DFT results

* monoclinic YIn$_{2}$GaS$_{6}$ (yttrium indium gallium sulfide) (No. 15): r²SCAN+rVV10 shifted to the HSE06 gap principal refractive index at 589 nm (axis inclined 28° to c) 2.48, refractive index at 589 nm for light polarized along b 2.57, real part of the refractive index at 589 nm with the electric field 50° off the a axis 2.58
* tetragonal La$_{2}$CuAg$_{3}$Sn$_{4}$ intermetallic (No. 115): r2SCAN nearest-neighbour bond length d(Ag–Sn) 2.66 Å, nearest-neighbour bond length d(Cu–Sn) 2.70 Å, nearest-neighbour bond length d(La–Sn) 3.47 Å
* monoclinic Ba$_{4}$YU$_{3}$O$_{12}$ (barium yttrium uranium oxide) (No. 12): HSE06 maximum absolute site-projected moment within U spheres 1.62 Bohr magnetons
* PoCl3F (C2/m): r²SCAN+rVV10 hole density-of-states effective mass 7.3 m0, valence band effective density of states N$_{v}$ at 300 K 4.9e+20 cm^-3, energy spacing of the two uppermost valence bands 0.12 eV